Task: estimate the r2SCAN result for diffusion of the interstitial C along the coincidence interface of RuAl(110) with O-terminated α-quartz SiO2(0001) (matched at 10:6 surface cells, rotated by 0°, SiO2 strained by 1.1% and -1%) (remark: this method missed its lab check; an idealized interface; some host atoms leave their sites in the lowest form; the host has moments that may be an artifact; not relaxed in its magnetic state; the interface was relaxed in a higher electronic state).
Answer: barrier height for diffusive migration along [001] 2.08 eV, barrier height for diffusive migration along [11̄0] 1.58 eV, lowest activation energy for migration along the boundary minus that in the bulk -0.14 eV and migration barrier in the easiest direction minus the bulk's, plus the segregation energy -0.94 eV

Task: estimate the optB86b-vdW on r²SCAN geometries result for W diffusing interstitially in iridium monosilicide in Pnma (axes b < a < c) (remark: not checked against measurements).
Answer: energy barrier for migration parallel to [010] 1.52 eV, migration barrier within the (100) plane 1.52 eV, E_m (3D) 1.57 eV and highest saddle-point energy along the W diffusion path relative to bulk W 4.76 eV

Q: What does PBEsol on r²SCAN geometries give for vacancy-mediated Fe diffusion in trimolybdenum silicide in Pm3̄n (on Mo's site, paired with a vacancy of Mo) (remark: not checked against measurements; an upper bound; activation energies built on it missed their lab check)?
A: The E_m (3D) is 2.31 eV and the highest transition-state energy among the impurity hops, referenced to the ground-state impurity–vacancy complex is 1.75 eV.

Task: estimate the RPBE result for diffusion of the interstitial N along the (101) twin boundary in C54 TiSi2 (with a the shortest axis and c the longest) (remark: not checked against measurements).
Answer: barrier height for diffusive migration along [010] 1.47 eV, barrier height for diffusive migration along [1̄01] 1.29 eV, lowest activation energy for migration along the boundary minus that in the bulk 0.47 eV and migration barrier in the easiest direction minus the bulk's, plus the segregation energy 0.08 eV

Q: What does RPBE on r²SCAN geometries give for Rh diffusing interstitially in titanium monocarbide in Fm3̄m (remark: not checked against measurements)?
A: The E_m (3D) is 1.68 eV, the highest saddle-point energy along the Rh diffusion path relative to bulk Rh is 8.16 eV, the true interstitial energy above the ground-state configuration on a host lattice site is 1.60 eV and the migration barrier for purely interstitial diffusion, without occupying a host lattice site is 0.49 eV.

Task: estimate the r2SCAN result for diffusion of the pair of substitutional P and a vacancy on Al sites along the (112)[1-10] symmetric tilt grain boundary in θ-CuAl2 (remark: not checked against measurements; a path might leave an antisite behind; a lower path may exist).
Answer: barrier height for diffusive migration along [11̄0] 1.45 eV, lowest activation energy for migration along the boundary minus that in the bulk 0.32 eV and migration barrier in the easiest direction minus the bulk's, plus the segregation energy -0.62 eV

Q: What does RPBE give for diffusion of the pair of substitutional Si and a vacancy on Ni sites along the Σ9 (221)[1-10] symmetric tilt grain boundary in CsCl-type NiAl (remark: not checked against measurements; a path might leave an antisite behind; a lower path may exist)?
A: The barrier height for diffusive migration along [11̄0] is 2.05 eV and the barrier height for diffusive migration along [114̄] is 2.44 eV.

Task: estimate the r2SCAN result for Se migration by the vacancy mechanism in zinc-blende GaAs in F-43m (path: the lowest for long-range travel, on As's site, paired with a vacancy of As, charge -2).
Answer: migration energy 3.15 eV